Y2IrSe (R-3m)
functional: r²SCAN
volume: 24 Å³/atom

TaRhGa2 (P4/mmm)
functional: r²SCAN
interband ε2 (3 eV): 14
interband ε2 (5 eV): 8.6

Co2Ca3Te2O12 (P1)
functional: r2SCAN+U
largest spin moment within a sphere: 2.97 μB

Pt5P2 (C2/c)
functional: r²SCAN
colour CIELAB (L*): 78
colour CIELAB (a*): 1
colour CIELAB (b*): 2
colour CIELAB (C*): 2

HgKSb (P63/mmc)
functional: r2SCAN+rVV10
states at the Fermi level per eV per atom of its element (Hg 5d): 0.006
states at the Fermi level per eV per atom of its element (Sb 5s): 0.00
states at the Fermi level per eV per atom of its element (Sb 5p): 0.074

Cs3ErSc2Te6 (C2/m)
functional: r2SCAN+rVV10
electrons per atom (filled shells, Te 5p): 4.9
band centre from the valence band top (filled shells, Te 5p): -1.90 eV

MnKRbF6 (F-43m)
functional: r2SCAN+U
volume: 16 Å³/atom

TlCrTeO6 (P-31c)
functional: r²SCAN
magnetic moment: 0.0 μB/atom

HfTl2I6 (R-3)
functional: r2SCAN+rVV10
nearest neighbours (Hf–I): 2.84 Å
nearest neighbours (Tl–I): 3.48 Å

HfNiLa2S5 (Cmc21)
functional: HSE06
calculated least direct gap: 0.43 eV
calculated band gap with spin-orbit coupling: 0.44 eV
calculated least direct gap with spin-orbit coupling: 0.44 eV

BiAg2F5 (Pnma)
functional: r²SCAN
electron density of states mass: 2.6 m_e
effective density of conduction states at 300 K: 1.1e+20 per cm³
distance to the next conduction band: 0.00 eV
hole mass: 6.3 m_e
hole density of states mass: 8.7 m_e
effective density of valence states at 300 K: 6.4e+20 per cm³

Mo3WVNb (P21/m)
functional: r²SCAN
resistivity times mean free path along worst axis: 9.88 ×10⁻¹⁶ Ω m²